Calculated properties

orthorhombic PbSrAsI (Pmm2), at 2 GPa
functional: DFT-PBEsol
remark: doubtful: the gap is so narrow that the bands may be crossed or inverted
theoretical smallest valence-to-conduction band gap at the same k-point: 1.068 eV

trigonal YGe2SbTe5 (P3m1), -0.75% biaxial strain in the (0001) plane
functional: HSE06@PBE
theoretical smallest valence-to-conduction band gap at the same k-point: 0.809 eV

tetragonal HgPbS2 (I4/mcm)
functional: PBE0
theoretical smallest valence-to-conduction band gap at the same k-point: 1.059 eV

Cd3ZnS4 (P-43m), at 6 GPa
functional: DFT-PBE
theoretical smallest valence-to-conduction band gap at the same k-point: 1.600 eV